Calculated properties

Task: estimate the r2SCAN result for Ta4CrW3N4 [I4mm, No. 107].
Answer: volume per atom 12.1 Å3/atom